First-principles data

| formula | symmetry | case | experimental value | method | remark | calculated smallest direct gap [eV] |
|---|---|---|---|---|---|---|
| YAl₃N₄ (yttrium aluminum nitride) | P3m1, #156 | - | - | AM05 | - | 2.531 |
| LaLuO₃ (lanthanum lutetium oxide) | P3m1, #156 | (0001) plane strained biaxially by +2.4%, remaining dimensions unchanged | unstrained LaLuO3 (perovskite, Pnma): optical gap 5.6 eV | PBE+D3(BJ) | - | 4.405 |
| PtBrCl | Cc | +1.5% biaxial strain in the (010) plane, other dimensions held | - | HSE06@PBE | - | 2.544 |
| SnSi5C6 | P3m1 | -3% uniaxial strain along [1-100], other dimensions held | - | PBEsol | doubtful: the gap is so narrow that the bands may be crossed or inverted | 2.143 |
| Rb₃NbSe₄ (rubidium niobium selenide) | I4̄2m, #121 | - | - | PBEsol | - | 2.028 |
| InP₂N₃ | Cm, #8 | - | - | GW (G₀W₀@PBE) | - | 1.396 |
| Cs₆OBr₄ | R3̄c, #167 | - | - | rSCAN | - | 2.121 |
| Ba₂ZnBi₂ intermetallic | Ibam, #72 | - | - | HSE06@PBE | doubtful: the step to a band edge, which was taken from another method's bands, may not hold here | 0.751 |